DFT results

## rocksalt stannous telluride (Fm-3m, No. 225), Cl atom occupying a Te lattice site, 1 out of 16
HSE06 results
remark: doubtful: it includes the strain energy of another functional's geometry
substitutional energy: 0.16 eV